Computed values

Task: estimate the result of a mean-field microkinetic model on r²SCAN+rVV10//rev-vdW-DF2 (worse than guessing on published processes) for thermal ALD of HfSi on Si-terminated HfSi(210) (axes b < c < a) from HfF4, then SiH3Cl (doses: 10 Pa for 2 s then 100 Pa for 10 s, with 5 s purges) (remark: this model missed its lab check; some by-products' volatility is assumed; no growth of HfSi; that may be false, as this functional puts deposition too far uphill).
Answer: net Hf growth per cycle (400 °C) 0.00 atoms/nm² and net Si growth per cycle (400 °C) 0.00 atoms/nm²